Simulation summary

compound, system, method, remark, result
α-cristobalite SiO2(101) with 4.9 single silanols per nm², "reaction O-Sn(iPr)(NMe2)2* + NH3 → O-Sn(iPr)(NH2)(NMe2)* + HNMe2 (co-reactant's ligand exchange; following O-H* + Sn(iPr)(NMe2)3 → O-Sn(iPr)(NMe2)2* + HNMe2; the grafted Sn is bonded to one O of the surface), 1.63 nm² cell", HSE06-D3(BJ)//r2SCAN+rVV10 with a ωB97M-V cluster correction, not checked against measurements, "adsorption energy prior to reaction (negative values indicate binding) -0.67 eV; net energy change from isolated reactants to isolated products 0.18 eV; ΔE (separated reactants → adsorbed products, before desorption) -0.32 eV; energy of desorption of the volatile reaction product 0.50 eV"
"bare Ge(100)-p(2×2), buckled-dimer reconstruction", "reaction BCl3 → BCl2* + Cl* (dissociative adsorption), lateral cell area of 1.28 nm²", HSE06-D3(BJ)//r2SCAN+rVV10, not checked against measurements, "adsorption energy prior to reaction, negative for binding -1.08 eV; product energy referenced to the separated reactants -1.39 eV; product energy referenced to the separated reactants, at the energetically preferred site found -1.57 eV"